Task: estimate the PBE result for cubic ordered GaSb0.25As0.75 [P-43m, No. 215].
Answer: unit-cell edge length a 5.885 Å, ρ 5.096 g/cc and nearest-neighbor distance averaged over all atoms 2.536 Å

Task: estimate the LAK result for monoclinic Rb2Ge2Br3I3 [Cm, No. 8].
Answer: theoretical band-gap energy 0.5 eV

Task: estimate the r2SCAN result for hexagonal Zr5SiSn3 [P6_3/mcm, No. 193].
Answer: V/N 21 Å³/atom

Task: estimate the HSE06 result for a two-dimensional crystal of ZrSnSSe3 (remark: doubtful: the step to a band edge, which was taken from another method's bands, may not hold here).
Answer: theoretical minimum vertical band gap 0.799 eV

Q: What does MACE-MPA-0 (machine-learned potential) give for tetragonal AlSiGeNbO8 [I-4m2, No. 119]?
A: The C11 is 300.0 GPa, the C12 is 155.3 GPa, the C13 is 147.9 GPa, the C33 is 404.5 GPa and the C44 is -36.10 GPa.

Measurements on CuAl (body-centred orthorhombic) find a Young's modulus of 138 GPa.
Q: What does PBEsol give for CuAl [R-3m]?
A: The mean density of states in a window of roughly ±0.2 eV centred on EF is 0.348 states/eV per atom, the mean carrier speed at the Fermi energy is 8.782 10⁵ m/s, the Voigt–Reuss–Hill shear modulus is 45.56 GPa, the isotropic Young's modulus in the Voigt–Reuss–Hill (VRH) scheme is 121.4 GPa, the C11 is 162.0 GPa and the C12 is 106.0 GPa.

Q: What does PBE give for LaTaO4 [P2/c] (remark: doubtful)?
A: The conduction-band effective mass is 1.83 m_e.

Q: What does PBE+SOC give for a two-dimensional crystal of ZrSnSe3Te (strained -1.5% along both in-plane axes) (remark: doubtful)?
A: The vacuum work function is 5.2 eV.

Q: What does WC give for tetragonal SrCaPBr [P4/mmm, No. 123]?
A: The enthalpy of formation is -1.6 eV atom⁻¹.

Q: What does PBE give for rhombohedral Ti4MoN5 [R-3m, No. 166]?
A: The unit-cell edge length a is 2.996 Å, the c-axis lattice parameter is 37.39 Å, the ρ is 6.125 g/cc and the nearest-neighbor distance averaged over all atoms is 2.122 Å.

Task: estimate the r2SCANh result for triclinic YTaIBr7 [P1, No. 1].
Answer: theoretical minimum vertical band gap 2.190 eV

Task: estimate the HSE06 result for tetragonal Pb2ZrSnO6 [P4mm, No. 99].
Answer: theoretical minimum vertical band gap 3.771 eV